First-principles data

[B3LYP-D4/C-PCM with no outer waters] [Au(OH)2]⁻ in aqueous solution, linear complex, total spin 0: Au–O_OH distance = 2.027 Å